Calculated properties

vdW-DF2 predicts that cubic barium metastannate (+1% strain along the [111] axis, no transverse cell relaxation) has a lowest optical phonon at the zone centre (negative if imaginary) of 101.6 cm⁻¹.
GGA-PBEsol predicts that VAsBr (space group Cmmm) (external pressure of 1 GPa) has a density of states within about 0.4 eV of the Fermi level of 0.611 states/eV per atom and a largest spin moment on one atom of 1.505 μB.
LDA gives zinc-blende GeC (space group F-43m) (+3% biaxial strain in the (001) plane) a mean electronic relative permittivity of 8.240, a long-wavelength refractive index (mean over directions) of 2.870 and a birefringence (extraordinary less ordinary index) of -0.080.
GGA-PBEsol predicts that CaBaTi₂O₆ (space group P4mm) (remark: doubtful) has a lattice constant c of 7.917 Å.
GGA-PBEsol gives Ba₂TiSnO₆ (space group Amm2) a mean electron effective mass of 0.41 electron masses.
r²SCANh predicts that MgGeSb₂ (space group Pna2₁) (biaxially strained by +1% in the (001) plane) (remark: doubtful: the step to a band edge, which was taken from another method's bands, may not hold here) has a theoretical smallest direct gap of 1.215 eV.
GGA-PBE gives PtNiGe2 (space group Pmc21) a lattice constant a of 3.598 Å, a lattice constant b of 6.061 Å, a lattice constant c of 5.610 Å, a density of 10.83 g/cm³, a mean distance to the nearest neighbour of 2.426 Å and a shortest distance from Ge to its first shell of neighbours of 2.411 Å.
r²SCAN predicts that ordered Mg₀.₅Zn₀.₅O (space group Pmmn) (ε_[001] = +3.6%, uniaxial) has a lattice constant a of 2.993 Å, a lattice constant b of 4.170 Å, a lattice constant c of 12.42 Å, a density of 5.215 g/cm³, a mean distance to the nearest neighbour of 2.085 Å and a shortest distance from O to its first shell of neighbours of 2.085 Å.